{"formula": "LaPdGe2Si", "case": "(100) film, ≈11-Å-thick layer with the outermost La substituted by Pr, indices in the ordered crystal's lattice basis", "xc": "DFT-PBEsol", "magnetic moment per atom [Bohr magnetons per atom]": 0.18}
{"formula": "tetragonal Fe6CoPt2Ni (110) surface", "sg": "No. 99", "case": "film thickness 7.7 Å", "xc": "r2SCAN+rVV10", "magnetic moment per atom [Bohr magnetons per atom]": 2.16}
{"formula": "orthorhombic MoRh2Co", "sg": "No. 38", "xc": "DFT-r2SCAN", "magnetic moment per atom [Bohr magnetons per atom]": 0.33}
{"formula": "orthorhombic MnAu2Sn6 (001) surface", "sg": "No. 71", "case": "film thickness 14.3 Å", "xc": "DFT-HSE06", "magnetic moment per atom [Bohr magnetons per atom]": 0.35}
{"formula": "orthorhombic Fe3Ni2", "sg": "No. 53", "measured": "Fe0.6Ni0.4 (alloy, Fm-3m): saturation moment per atom 1.82 μB", "xc": "DFT-PBEsol", "magnetic moment per atom [Bohr magnetons per atom]": 1.77}
{"formula": "CrAl", "case": "(110) film, thickness of about 11 Å, with substitution of the outermost Al by In", "xc": "DFT (LDA)", "remark": "doubtful", "magnetic moment per atom [Bohr magnetons per atom]": 0.20}
{"formula": "CeSb", "sg": "Fm-3m", "case": "(110) surface, 13.3 Å film", "xc": "PBEsol+SOC", "magnetic moment per atom [Bohr magnetons per atom]": 0.37}
{"formula": "NdIrP", "sg": "I41md", "case": "(110) surface, 4.3 Å film", "xc": "DFT-PBEsol", "magnetic moment per atom [Bohr magnetons per atom]": 1.09}
{"formula": "trigonal Ti3Cu4Al2 (11-20) surface", "sg": "No. 164", "case": "film thickness 4.2 Å", "xc": "DFT-PBEsol", "magnetic moment per atom [Bohr magnetons per atom]": 0.21}
{"formula": "tetragonal CeAu4Zn2", "sg": "No. 139", "xc": "DFT-PBEsol", "magnetic moment per atom [Bohr magnetons per atom]": 0.08}
{"formula": "rhombohedral CsSmS2", "sg": "No. 166", "xc": "DFT-PBEsol", "magnetic moment per atom [Bohr magnetons per atom]": 1.25}
{"formula": "monoclinic Fe8Al2Si (100) surface", "sg": "No. 12", "case": "film thickness 15.0 Å", "xc": "DFT-HSE06", "magnetic moment per atom [Bohr magnetons per atom]": 1.92}
{"formula": "rhombohedral Co2Ni3 (10-11) surface", "sg": "No. 166", "case": "film thickness 8.4 Å", "xc": "r2SCAN+rVV10", "magnetic moment per atom [Bohr magnetons per atom]": 1.22}
{"formula": "Mn6Co5Ge", "sg": "Cmmm", "xc": "DFT-r2SCAN", "magnetic moment per atom [Bohr magnetons per atom]": 2.21}
{"formula": "tetragonal Mn2AlSi (100) surface", "sg": "No. 139", "case": "film thickness 5.6 Å", "xc": "DFT-PBEsol", "magnetic moment per atom [Bohr magnetons per atom]": 1.29}
{"formula": "tetragonal CoNiCuAl3 (110) surface", "sg": "No. 99", "case": "film thickness 4.1 Å", "xc": "DFT-HSE06", "magnetic moment per atom [Bohr magnetons per atom]": 0.33}
{"formula": "Nb4V2C3", "case": "(10-10) film, about 9 Å thick ({11-20} on the underlying hexagonal axes), with Ta for the outermost Nb", "xc": "DFT-HSE06", "magnetic moment per atom [Bohr magnetons per atom]": 0.15}
{"formula": "tetragonal Rh3NiGa2", "sg": "No. 123", "xc": "DFT-HSE06", "magnetic moment per atom [Bohr magnetons per atom]": 0.33}
{"formula": "K2IrCl2Br4", "sg": "C2/m", "case": "(001) surface, 11.7 Å film", "xc": "TASK", "magnetic moment per atom [Bohr magnetons per atom]": 0.11}
{"formula": "triclinic Co4Pt6Ni2Cu3Au", "sg": "No. 1", "xc": "DFT-PBEsol", "magnetic moment per atom [Bohr magnetons per atom]": 0.61}
{"formula": "MnFe", "sg": "R-3m", "xc": "rSCAN", "magnetic moment per atom [Bohr magnetons per atom]": 2.32}
{"formula": "tetragonal Fe2MnGeN", "sg": "No. 140", "xc": "DFT (LDA)", "remark": "not the ground state", "magnetic moment per atom [Bohr magnetons per atom]": 0.29}
{"formula": "tetragonal MnCo3Ga4 (110) surface", "sg": "No. 123", "case": "film thickness 3.9 Å", "xc": "HSEsol", "magnetic moment per atom [Bohr magnetons per atom]": 1.13}
{"formula": "Sr2Sn", "case": "(001) film, about 10 Å thick, with Eu for the outermost Sr", "xc": "HISS", "magnetic moment per atom [Bohr magnetons per atom]": 1.17}
{"formula": "tetragonal Fe4CoAl", "sg": "No. 123", "xc": "r2SCAN+rVV10", "magnetic moment per atom [Bohr magnetons per atom]": 2.02}
{"formula": "cubic HfRhCoGa (110) surface", "sg": "No. 216", "case": "film thickness 8.6 Å", "xc": "DFT-PBEsol", "magnetic moment per atom [Bohr magnetons per atom]": 0.00}
{"formula": "tetragonal RhCo2 (100) surface", "sg": "No. 129", "case": "film thickness 5.2 Å", "xc": "AM05", "magnetic moment per atom [Bohr magnetons per atom]": 1.39}
{"formula": "monoclinic HfV2SnS8", "sg": "No. 6", "case": "sheet, number of layers: 2", "xc": "BEEF-vdW", "magnetic moment per atom [Bohr magnetons per atom]": 0.17}
{"formula": "tetragonal Ti2FeCoSb2 (110) surface", "sg": "No. 122", "case": "film thickness 6.2 Å", "xc": "DFT-PBEsol", "magnetic moment per atom [Bohr magnetons per atom]": 0.18}
{"formula": "monoclinic NbCo2Te3", "sg": "No. 11", "case": "sheet, layer count 1", "xc": "DFT-HSE06", "magnetic moment per atom [Bohr magnetons per atom]": 0.48}
{"formula": "monoclinic K2RuBr6", "sg": "No. 12", "xc": "DFT-r2SCAN", "magnetic moment per atom [Bohr magnetons per atom]": 0.22}
{"formula": "orthorhombic Co2VSiGe", "sg": "No. 63", "xc": "optB86b-vdW", "magnetic moment per atom [Bohr magnetons per atom]": 0.18}